Computed values

Crystal; Symmetry; System; Functional; Result
Zr6MoAg (100); C2/m, no. 12; film thickness 7.0 Å; r2SCAN+SOC; E_vac − EF 3.86 eV
Nb2Co3Cu (010); Ama2, no. 40; film thickness 12.3 Å; PBEsol; surface energy per unit area 2.69 J/m^2
Cu2SiTe4; P-42m, no. 111; In_Cu defect, 1 out of 8; HSE06; near-Fermi-level density of states (DOS, window half-width ≈ 0.4 eV) 0.526 states/eV per atom
Nd2CuZn4Ga3; P-4m2, no. 115; -; BEEF-vdW; net magnetization 0.76 μB per atom